[DFT-HSE06] Ge₂Nb₂O₇ (P2₁): calculated band gap = 2.7 eV
[the study of adsorption in HSE06+D4 (starting from r²SCAN's structures)] Ti₃C₂N (P-3m1), (10-12) facet: adsorption energy of H by HSE06+D4 = -0.26 eV, adsorption energy of Cl by HSE06+D4 = -0.97 eV, adsorption energy of H less that of Cl by HSE06+D4 = 0.70 eV
[DFT-r2SCAN] Ni₃Al₄O₉ (C2/m): energy of formation = -2.5 eV/atom
[DFT-PBEsol] ScCo₃B₂ (P6/mmm), (10-10) facet, no spin: surface energy = 2.7 J/m2